First-principles data

the decomposition of Rh(CH$_{2}$CHCH$_{2}$)(CO)$_{2}$* to Rh(CH$_{2}$CHCH)(CO)$_{2}$* + H* over Al/Rh-terminated RhAl(110) in the presence of coadsorbed C$_{2}$H$_{5}$ (4.0 nm⁻²) (supercell area of 1.01 nm²) was studied in harmonic transition-state theory on r²SCAN+rVV10//rev-vdW-DF2 (remark: the same calculation in rev-vdW-DF2 missed its lab check on clean surfaces' barriers; the layer rearranges into a higher form than its reference, and a lower one may exist; the barrier may be too high, as the path starts above the reactants' lowest state; may be too fast, as any rise to the separated fragments isn't counted), where its log10(k$_{f}$/s⁻¹) at 200 °C equals -1.0, its log10(k$_{f}$/s⁻¹) at 300 °C equals 1.5 and its log10(k$_{f}$/s⁻¹) at 400 °C equals 3.2. Mg on B's site next to Mg on B's site in BN [F-43m] (charge 0, spin 1, about C2v symmetry, nucleus: N with 3 B at 1.50 to 1.51 Å and 1 Mg at 1.81 Å, 3.05 Å from the atom with the most spin, mean of 4 alike) was studied in r²SCAN on HSE06 geometries (remark: probably depends on the cell's size), where its e²Qq/h (¹⁴N) equals -2.73 MHz and its site spin magnetisation (Voronoi-cell integration) equals 0.071 electrons. Within HSE06//r²SCAN+rVV10, the removal of one surface atom as GeCl4(g) on Ge(111):Cl with one Cl on every top-layer Ge atom, plus 4.8 adsorbed Cl per nm² (1.25 nm² supercell) (remark: not checked against measurements; a rebuilt layer, which a real surface needn't reach; an upper bound) is found to have a ΔE$_{removal}$ at the most favorable site found, with any ligands drawn from the surface of 1.81 eV. Within harmonic transition-state theory on r²SCAN+rVV10//rev-vdW-DF2, the reaction AlCpI2* → AlCpI* + I* on Al-terminated NiAl(100) (remark: the same calculation in rev-vdW-DF2 missed its lab check on barriers; an adsorbate's ring lies on the surface, and has nearly left its metal) is found to have a log10(k$_{f}$/s⁻¹) at 200 °C of 11.2, a log10(k$_{f}$/s⁻¹) at 300 °C of 11.4, a log10(k$_{f}$/s⁻¹) at 400 °C of 11.6 and a log10 k$_{b}$ (s⁻¹ per site, unit coverages) at 300 °C of 6.7. An O atom (bonded to 3 Ga; 3.29 Å from the defect) at an O vacancy (charge 0; the missing O was bonded to 1 In, 1 Ga and 1 Zn; nearest metals Ga at 1.5 Å, In at 1.6 Å, Zn at 2.2 Å, Ga at 3.3 Å and Ga at 3.6 Å) in amorphous In-Ga-Zn oxide (In:Ga:Zn = 1:4:1) was studied in HSE06 on r²SCAN geometries (remark: such values missed their lab check; a learned potential made the glass), where its ¹⁷O quadrupolar coupling constant C_Q equals 4.50 MHz. The etch step (*Si)2Si(OH)2 + OH(g) → (*Si)Si(OH)3 + *Si• (OH• breaking the Si-Si back bond; once the site has reacted with 1 H2O) on Si(111), with one H on each top Si atom (1.15 nm² cell) was studied in HSE06-D3(BJ)//r²SCAN+rVV10 with a CCSD(T) cluster correction (remark: not checked against measurements; the path was followed in a higher electronic state), where its reaction energy relative to the separated reactants equals -2.83 eV. Within HSE06 on r²SCAN geometries, an H atom (neighbours Ga at 1.63 Å (which has 3 O), In at 2.14 Å (5 O); nearest O at 2.59 and 2.60 Å) at an O vacancy holding one H (charge +1; as H on metal; the missing O was bonded to 1 In and 2 Ga; nearest metals Ga at 1.7 Å, Ga at 2.2 Å, In at 2.3 Å, In at 3.0 Å and Zn at 3.4 Å) in amorphous In-Ga-Zn oxide (In:Ga:Zn = 2:1:1) (remark: such values missed their lab check, which had only other elements; a learned potential made the glass) is found to have a ²H NMR quadrupolar coupling parameter C_Q of 0.075 MHz and a η (EFG) of 0.17. the aqueous conversion of [Sn(C2O4)(OH)3(H2O)]⁻ (distorted octahedral, singlet, ligand bound by 2 carboxyl O) to [Sn(C2O4)(OH)3]⁻ (trigonal bipyramidal, singlet, ligand bound by 2 carboxyl O) (balanced by liquid water; ligand, in any protonation state: oxalate) was studied in LC-ωPBE-D3(BJ)/SMD//B3LYP-D4 with no outer waters (remark: not checked against measurements), where its ΔG°(25 °C) equals 9.9 kJ mol⁻¹. Within LAK on r²SCAN geometries, an O atom (bonded to 2 In and 2 Ga; 3.04 Å from the defect) at interstitial H (charge +1; as a hydroxyl; nearest metals In at 2.4 Å, In at 2.4 Å, In at 2.7 Å, Ga at 2.7 Å and Ga at 2.9 Å) in amorphous In-Ga-O with In:Ga = 2:1 (remark: such values missed their lab check; a learned potential made the glass; the sign means little, as η is near 1) is found to have a ¹⁷O quadrupolar coupling constant C_Q of -2.31 MHz. Within rev-vdW-DF2, the reaction Cu(P(CH$_{3}$)$_{3}$)* → Cu* + P(CH$_{3}$)$_{3}$* on Al/Cu-terminated θ-CuAl$_{2}$(101) (remark: this method missed its lab check) is found to have an activation energy from the adsorbed reactant of 0.69 eV. Within DD-PBE0 on HSE06 geometries, the gallium–magnesium complex (Ga$_{Al}$–Mg$_{Al}$) in corundum (aluminum(III) oxide) (charge +2, spin 3/2, about C1 symmetry, nucleus: Al with 6 O at 1.83 to 2.00 Å, 2.0 Å from the atom with the most spin) (remark: the isotropic part lacks core polarization) is found to have a ²⁷Al isotropic hyperfine coupling constant of -13.7 MHz and a b(²⁷Al) = (A$_{∥}$ − A$_{iso}$)/2 of -0.05 MHz. Within DFT-r2SCAN, the boron–oxygen complex (B$_{Si}$–O$_{N}$) in disilicon dinitride oxide (Si$_{2}$N$_{2}$O) [Cmc2$_{1}$, orthorhombic] (charge 0, C1 symmetry, atom: the defect's O, with 2 Si as neighbours) is found to have an Einstein frequency along the stiffest axis (all other atoms fixed) of 880 cm⁻¹, an Einstein wavenumber along the intermediate principal axis (all other atoms fixed) of 549 cm⁻¹ and an Einstein-oscillator wavenumber ν̃_E for one atom vibrating along its axis of smallest force constant in an otherwise rigid lattice of 342 cm⁻¹.